Computed values

CsPdCl3 [Ibam], electrons
functional: HSE06+SOC
maximum PF/τ at 600 K: 13 ×10¹⁰ W/(m K² s)
maximum PF/τ at 900 K: 12 ×10¹⁰ W/(m K² s)

SrGeOSe2 [P212121], electrons
functional: r2SCAN+SOC
maximum PF/τ at 300 K: 5.9 ×10¹⁰ W/(m K² s)
maximum PF/τ at 600 K: 12 ×10¹⁰ W/(m K² s)
maximum PF/τ at 900 K: 18 ×10¹⁰ W/(m K² s)

Sn4SeS3 [Pm], holes
functional: HSE06+SOC
maximum PF/τ at 600 K: 17 ×10¹⁰ W/(m K² s)

trigonal ordered Hg₀.₈Cd₀.₂S [P3m1, #156], electron transport
functional: r2SCAN+SOC
remark: The undoped crystal's own electrons and holes change the coefficient by 10 μV/K or more up to 10¹⁸ per cm³ at 600 K and up to 10¹⁹ at 900 K, and the second set's often at heavier doping and lower temperature too. Those values hang on the gap, and on giving electrons and holes the same relaxation time. r2SCAN usually makes a gap too narrow
maximum PF/τ at 300 K: 0.58 ×10¹⁰ W/(m K² s)
maximum PF/τ at 600 K: 1.6 ×10¹⁰ W/(m K² s)
maximum PF/τ at 900 K: 3.0 ×10¹⁰ W/(m K² s)

BaSi4O9 [P-6c2], electrons
functional: r2SCAN+SOC
maximum PF/τ at 900 K: 19 ×10¹⁰ W/(m K² s)

naldrettite (Pd₂Sb), hole carriers
functional: HSE06+SOC
maximum PF/τ at 600 K: 0.32 ×10¹⁰ W/(m K² s)
maximum PF/τ at 900 K: 2.5 ×10¹⁰ W/(m K² s)

Rb2AgVS4 [Fddd], electrons
functional: r2SCAN+SOC
remark: The undoped crystal's own electrons and holes change the coefficient by 10 μV/K or more up to 10¹⁸ per cm³ at 900 K, and the second set's often at heavier doping and lower temperature too. Those values hang on the gap, and on giving electrons and holes the same relaxation time. r2SCAN usually makes a gap too narrow; The electrons are so heavy that they may hop rather than move in bands, which the calculation assumes
maximum PF/τ at 300 K: 9.2 ×10¹⁰ W/(m K² s)
maximum PF/τ at 600 K: 14 ×10¹⁰ W/(m K² s)
maximum PF/τ at 900 K: 14 ×10¹⁰ W/(m K² s)

2H-LiNbS₂, hole carriers
functional: HSE06+SOC
max. power factor/τ (Seebeck magnitude ≥ 100 μV/K, T = 900 K): 29 ×10¹⁰ W/(m K² s)

tetragonal Cu1 In2 P1 Se2 [I4̄m2, #119], hole carriers
functional: HSE06+SOC
maximum PF/τ at 300 K: 9.9 ×10¹⁰ W/(m K² s)
maximum PF/τ at 600 K: 30 ×10¹⁰ W/(m K² s)
maximum PF/τ at 900 K: 52 ×10¹⁰ W/(m K² s)

alpha-BaCaAlF₇, hole carriers
functional: HSE06+SOC
remark: The holes are so heavy that they may hop rather than move in bands, which the calculation assumes
maximum PF/τ at 300 K: 1.1 ×10¹⁰ W/(m K² s)
maximum PF/τ at 600 K: 0.77 ×10¹⁰ W/(m K² s)
maximum PF/τ at 900 K: 1.3 ×10¹⁰ W/(m K² s)

rhombohedral Sb2 Si1 Te4 [R3̄m, #166], electron transport
functional: HSE06+SOC
max. power factor/τ (Seebeck magnitude ≥ 100 μV/K, T = 300 K): 9.5 ×10¹⁰ W/(m K² s)

19H-SiC [P3m1, #156], electron transport
functional: r2SCAN+SOC
maximum PF/τ at 300 K: 6.3 ×10¹⁰ W/(m K² s)
maximum PF/τ at 600 K: 18 ×10¹⁰ W/(m K² s)

trigonal ordered CdTe₀.₂Se₀.₈ [P3m1, #156], hole carriers
functional: r2SCAN+SOC
remark: The undoped crystal's own electrons and holes change the coefficient by 10 μV/K or more up to 10¹⁹ per cm³ at 600 K and up to 10¹⁹ at 900 K, and the second set's often at heavier doping and lower temperature too. Those values, of which some even have their sign reversed, hang on the gap, and on giving electrons and holes the same relaxation time. r2SCAN usually makes a gap too narrow. HSE06 gives these bands a gap of 0.58 eV
max. power factor/τ (Seebeck magnitude ≥ 100 μV/K, T = 900 K): 5.7 ×10¹⁰ W/(m K² s)

Sc2Zr8O19 [P-4m2], holes
functional: r2SCAN+SOC
remark: The holes are so heavy that they may hop rather than move in bands, which the calculation assumes
maximum PF/τ at 300 K: 4.1 ×10¹⁰ W/(m K² s)
maximum PF/τ at 600 K: 11 ×10¹⁰ W/(m K² s)
maximum PF/τ at 900 K: 19 ×10¹⁰ W/(m K² s)

W2Se3S [P-6m2], holes
functional: r2SCAN+SOC
remark: The undoped crystal's own electrons and holes change the coefficient by 10 μV/K or more up to 10¹⁸ per cm³ at 600 K and up to 10¹⁹ at 900 K, and the second set's often at heavier doping and lower temperature too. Those values, of which some even have their sign reversed, hang on the gap, and on giving electrons and holes the same relaxation time. r2SCAN usually makes a gap too narrow. HSE06 gives these bands a gap of 0.77 eV
maximum PF/τ at 300 K: 8.8 ×10¹⁰ W/(m K² s)
maximum PF/τ at 600 K: 19 ×10¹⁰ W/(m K² s)
maximum PF/τ at 900 K: 29 ×10¹⁰ W/(m K² s)

hexagonal Ag1 As1 Ba1 [P6₃/mmc, #194], hole carriers
functional: HSE06+SOC
max. power factor/τ (Seebeck magnitude ≥ 100 μV/K, T = 600 K): 13 ×10¹⁰ W/(m K² s)